Calculated properties

When a dilute Cd solute in Zr2Mo2C3 (C2/m) is calculated with r2SCAN, the heat of solution of Cd on Zr's site is 2.95 eV, the heat of solution of Cd on Zr's site at saturation is 2.95 eV and the change of volume by one atom of Cd on Zr's site is 2.0 Å³.